formula  symmetry  case  theory  RMS displacement of O along one axis at 0 K (r2SCAN) [Å]  RMS displacement of O along one axis at 298 K (r2SCAN) [Å]
Ca3Mo2O7  Cmc21  element: O  harmonic phonons (r²SCAN, with PBEsol+U's Born charges)  0.0573  0.084